Calculated properties

AgZnInTe$_{3}$ (Cm) by AMSET without the carriers' screening of phonons (r²SCAN's bands fitted to HSE06's, with spin-orbit coupling) -> Seebeck coefficient with 10¹⁹ electrons per cm³ at 900 K by AMSET -175 μV/K, rate at which polar phonons scatter electrons in the pure crystal at 900 K 60.1 per ps, share of polar phonons in the pure crystal's scattering of electrons at 900 K 92 %
Zn5SeS4 (I-4), temperature: 900, bands: hse06, carriers: electrons, doping: 19 by AMSET without the carriers' screening of phonons (r²SCAN's bands fitted to HSE06's, with spin-orbit coupling) -> Seebeck coefficient with 10¹⁹ electrons per cm³ at 900 K by AMSET -231 μV/K, peak power factor with electrons at 900 K by AMSET 4.6 μW/(cm K²), peak power factor with electrons at 900 K by AMSET along the best axis 4.6 μW/(cm K²), ratio of the best axis's peak power factor with electrons at 900 K by AMSET to the worst axis's at that doping 1.0, peak figure of merit with electrons at 900 K for an assumed lattice 0.32
Ca2BiF (Cmcm), temperature: 900, bands: hse06, carriers: electrons, doping: 19 by AMSET without the carriers' screening of phonons (r²SCAN's bands fitted to HSE06's, with spin-orbit coupling) -> Seebeck coefficient with 10¹⁹ electrons per cm³ at 900 K by AMSET -282 μV/K, peak power factor with electrons at 900 K by AMSET 3.7 μW/(cm K²), peak power factor with electrons at 900 K by AMSET along the best axis 5.9 μW/(cm K²), ratio of the best axis's peak power factor with electrons at 900 K by AMSET to the worst axis's at that doping 2.8, peak figure of merit with electrons at 900 K for an assumed lattice 0.26
chalcopyrite CuAlSe2 (I-42d) by AMSET without the carriers' screening of phonons (r²SCAN's bands fitted to HSE06's, with spin-orbit coupling) -> Seebeck coefficient with 10¹⁹ electrons per cm³ at 900 K by AMSET -220 μV/K, rate at which polar phonons scatter electrons in the pure crystal at 900 K 67.6 per ps
stannite CuZn$_{2}$GaSe$_{4}$ by AMSET without the carriers' screening of phonons (r²SCAN's bands fitted to HSE06's, with spin-orbit coupling) -> Seebeck coefficient with 10¹⁹ electrons per cm³ at 900 K by AMSET -193 μV/K, rate at which polar phonons scatter electrons in the pure crystal at 900 K 78.5 per ps, share of polar phonons in the pure crystal's scattering of electrons at 900 K 93 %, conductivity with 10¹⁹ electrons per cm³ at 900 K by AMSET 164 S/cm
BaCuCl$_{3}$ (Cmcm), temperature: 900, bands: hse06, carriers: electrons, doping: 19 by AMSET without the carriers' screening of phonons (r²SCAN's bands fitted to HSE06's, with spin-orbit coupling) -> Seebeck coefficient with 10¹⁹ electrons per cm³ at 900 K by AMSET -422 μV/K, peak power factor with electrons at 900 K by AMSET 2.7 μW/(cm K²), peak power factor with electrons at 900 K by AMSET along the best axis 7.0 μW/(cm K²), ratio of the best axis's peak power factor with electrons at 900 K by AMSET to the worst axis's at that doping 42.4, peak figure of merit with electrons at 900 K for an assumed lattice 0.21
ordered In$_{0.875}$Al$_{0.125}$As (F-43m), temperature: 900, carriers: electrons, doping: 19 by AMSET, without screening, in r²SCAN with spin-orbit coupling -> Seebeck coefficient with 10¹⁹ electrons per cm³ at 900 K by AMSET -103 μV/K
CdZn$_{2}$Te$_{3}$ (Cc) by AMSET without the carriers' screening of phonons (r²SCAN's bands fitted to HSE06's, with spin-orbit coupling) -> Seebeck coefficient with 10¹⁹ electrons per cm³ at 900 K by AMSET -180 μV/K, rate at which polar phonons scatter electrons in the pure crystal at 900 K 71.8 per ps, share of polar phonons in the pure crystal's scattering of electrons at 900 K 92 %, conductivity with 10¹⁹ electrons per cm³ at 900 K by AMSET 191 S/cm